Si-rich hydrogenated amorphous silicon nitride (a-SiN:H, 13 at.% H, Si52N56H16 supercell), reaction Si-H + HCl → Si-Cl + H2 of one molecule with one Si-H bond, at a representative 1.48 Å bond, Si site with 1 H, 2 N and 1 Si, departing H bonded to 1 Si
functional: r2SCAN+rVV10
remark: not checked against measurements; the glass is a bond-switching model
energy of the molecular precursor state relative to the gas-phase molecule plus the empty glass: 0.45 eV